First-principles data

DFT-r2SCAN predicts that hexagonal MnAl2Sn (space group P63/mmc, no. 194) has a DOS within ~0.2 eV of EF of 0.661 states/eV per atom.
DFT-r2SCAN predicts that tetragonal Pb2PtO2F2 (space group I4/mmm, no. 139) (on the lattice of Ba2PtO2F2) has a DOS within ~0.2 eV of EF of 0.390 states/eV per atom.
rSCAN predicts that monoclinic La5Ga4 (space group C2/m, no. 12) has a DOS within ~0.2 eV of EF of 0.782 states/eV per atom.
DFT-r2SCAN predicts that tetragonal Fe7Ni (space group I4/mmm, no. 139) has a DOS within ~0.2 eV of EF of 0.407 states/eV per atom, a spin polarisation in the vicinity of the Fermi level of -38.00 %, a shear modulus (VRH average) of 85.06 GPa, a Hill Young's modulus EH of 221.5 GPa, an elastic modulus C11 of 317.5 GPa and an elastic modulus C12 of 93.71 GPa.
rev-vdW-DF2 gives monoclinic Sn3Se5Te (space group Cm, no. 8) (on the lattice of Mo3Se5Te) a DOS within ~0.2 eV of EF of 0.460 states/eV per atom.
OFR2 gives MoCo3Si4 (space group R3) (-0.5% biaxial strain in the (0001) plane) a DOS within ~0.2 eV of EF of 0.730 states/eV per atom.
DFT (LDA) predicts that orthorhombic TaCo (space group Cmcm, no. 63) has a DOS within ~0.2 eV of EF of 0.552 states/eV per atom and an average Fermi velocity of 2.641 10⁵ m/s.
BEEF-vdW predicts that monoclinic Ca2CuGe2 (space group C2/m, no. 12) has a DOS within ~0.2 eV of EF of 0.327 states/eV per atom.
DFT-r2SCAN gives orthorhombic TiNb3B4 (space group Pmm2, no. 25) a DOS within ~0.2 eV of EF of 0.265 states/eV per atom, a shear modulus (VRH average) of 206.6 GPa, a Hill Young's modulus EH of 489.3 GPa, a ν_VRH of 0.184, a longitudinal acoustic velocity (polycrystalline average) of 8.825 km s⁻¹ and a transverse wave speed cT in a polycrystalline solid of 5.490 km s⁻¹.
rev-vdW-DF2 predicts that trigonal RhCu5 (space group P-3m1, no. 164) has a DOS within ~0.2 eV of EF of 0.551 states/eV per atom.
BLYP gives Ba2Al2P2O (space group I4/mmm) (on the lattice of Ba2Sc2P2O) a DOS within ~0.2 eV of EF of 0.338 states/eV per atom.
r2SCAN+D3(BJ)-ATM+SOC gives TaPt2Se3Te3 (space group Cm) a DOS within ~0.2 eV of EF of 0.482 states/eV per atom.
DFT-PBEsol predicts that orthorhombic AuCuZn2 (space group Pmmn, no. 59) (-2.4% biaxial strain in the (001) plane) has a DOS within ~0.2 eV of EF of 0.285 states/eV per atom, a strain energy of 3.765 meV/atom and an average in-plane normal stress (+ tensile, − compressive) of -2.195 GPa.
DFT-r2SCAN predicts that tetragonal Mn2Al (space group I4/mmm, no. 139) (+1% biaxial strain in the (110) plane) has a DOS within ~0.2 eV of EF of 0.930 states/eV per atom, an average Fermi velocity of 2.215 10⁵ m/s, a strain energy of 3.197 meV/atom and an average in-plane normal stress (+ tensile, − compressive) of 4.387 GPa.
LDA (VWN) predicts that cubic Hf4BC3 (space group Pm-3m, no. 221) (+2.4% uniaxial strain along [111]) has a DOS within ~0.2 eV of EF of 0.269 states/eV per atom.
DFT-PBEsol predicts that trigonal Cr4Zn2CS (space group P-3m1, no. 164) (remark: not the ground state) has a DOS within ~0.2 eV of EF of 0.879 states/eV per atom, a spin polarisation in the vicinity of the Fermi level of 16.40 %, a shear modulus (VRH average) of 103.6 GPa, a Hill Young's modulus EH of 258.5 GPa, an elastic modulus C11 of 290.1 GPa and an elastic modulus C12 of 61.55 GPa.
TASK predicts that trigonal TiNi2Si6 (space group P-3m1, no. 164) (-2% biaxial strain in the (0001) plane) has a DOS within ~0.2 eV of EF of 0.294 states/eV per atom.
r2SCAN+rVV10 gives Ir3Au5 (space group P4/mmm) (on the lattice of Ir3Rh5) a DOS within ~0.2 eV of EF of 1.020 states/eV per atom.
DFT-PBEsol predicts that Ti2InN MAX phase (-1.6% uniaxial strain along [1-100]) has a DOS within ~0.2 eV of EF of 0.520 states/eV per atom, a strain energy of 2.451 meV/atom and an applied uniaxial stress (σ > 0 for tension) of -3.629 GPa.
AM05+SOC predicts that rhombohedral HfTi2Ta2N5 (space group R-3m, no. 166) (on the lattice of HfTi2Mo2N5) (remark: doubtful) has a DOS within ~0.2 eV of EF of 0.366 states/eV per atom.
DFT-PBEsol predicts that A15 Cr3Ge (-1% uniaxial strain along [111]) has a DOS within ~0.2 eV of EF of 0.746 states/eV per atom, a strain energy of 1.408 meV/atom and an applied uniaxial stress (σ > 0 for tension) of -3.454 GPa.
DFT-HSE06 predicts that tetragonal AuCu2GeTe4 (space group I-42m, no. 121) (+3% biaxial strain in the (001) plane) has a DOS within ~0.2 eV of EF of 0.463 states/eV per atom.
r2SCAN-L gives tetragonal Zr3Ru2Pt (space group P4/mmm, no. 123) (+3% biaxial strain in the (001) plane, other dimensions held) a DOS within ~0.2 eV of EF of 0.764 states/eV per atom, a strain energy of 36.84 meV/atom and an average in-plane normal stress (+ tensile, − compressive) of 10.23 GPa.
rev-vdW-DF2 gives cubic AuIn2 (space group Fm-3m, no. 225) (remark: doubtful: the k-mesh, or the interpolation on it, may be too coarse) a DOS within ~0.2 eV of EF of 0.344 states/eV per atom and an average Fermi velocity of 11.54 10⁵ m/s.
r2SCAN+D3(BJ) predicts that monoclinic In4AlN3As2 (space group Cm, no. 8) (+1% uniaxial strain along [010]) has a DOS within ~0.2 eV of EF of 0.057 states/eV per atom.
mBEEF gives monoclinic Sr4In2Ge2BiAs (space group Pm, no. 6) a DOS within ~0.2 eV of EF of 0.101 states/eV per atom.
r2SCAN+SOC predicts that rhombohedral TaWSi2 (space group R-3m, no. 166) has a DOS within ~0.2 eV of EF of 0.712 states/eV per atom and an average Fermi velocity of 4.653 10⁵ m/s.
PBEsol+SOC gives tetragonal Co2PtPd (space group P4/nmm, no. 129) a DOS within ~0.2 eV of EF of 1.013 states/eV per atom, a maximum local spin moment of 1.900 μB and a magnitude of the largest atomic orbital magnetic moment of 0.091 μB.
DFT-PBEsol predicts that orthorhombic WIrO4 (space group Cmmm, no. 65) (+1% biaxial strain in the (100) plane, other dimensions held) has a DOS within ~0.2 eV of EF of 0.283 states/eV per atom, a strain energy of 4.379 meV/atom and an average in-plane normal stress (+ tensile, − compressive) of 6.680 GPa.
DFT-r2SCAN gives BaAl2NbO6 (space group I-42m) (at 2 GPa) a DOS within ~0.2 eV of EF of 0.441 states/eV per atom.
DFT-HSE06 predicts that tetragonal Ru2Al3 (space group I4/mmm, no. 139) (at 5 GPa) has a DOS within ~0.2 eV of EF of 0.182 states/eV per atom.
DFT-PBEsol gives trigonal TaMo2Si2C5 (space group P3m1, no. 156) a DOS within ~0.2 eV of EF of 0.564 states/eV per atom.